Ba$_{2}$Sc$_{2}$O$_{5}$ (#46), (3 1 0) surface plane / r2SCAN / surface energy: 1.1 J/m2
NaGe$_{10}$MoTe$_{8}$Se$_{4}$ (#156) / r2SCAN+rVV10 / density: 5.89 g/cm³ / energy above competing phases: 97 meV/atom / cohesive energy: 3.44 eV/atom
SrCa$_{2}$Al$_{2}$N$_{4}$ (#9) / r2SCAN / energy of formation: -1.3 eV/atom
BaY2Te4 (Pnma) / DD-RSH-CAM with spin-orbit coupling / calculated band gap: 1.4 eV